DFT results

orthorhombic Ge2ON2(110) covered by cubic ZrO2(110) / r2SCAN+rVV10 with HSE06 band edges / band offset VBM(ZrO2) − VBM(Ge2ON2): -0.725 eV / band offset CBM(ZrO2) − CBM(Ge2ON2): -0.189 eV
P-3m1 CaZn2As2(0001) on P63/mmc GaS(0001) / r2SCAN+rVV10 with HSE06 band edges / band offset VBM(CaZn2As2) − VBM(GaS): 1.86 eV / band offset CBM(CaZn2As2) − CBM(GaS): 0.791 eV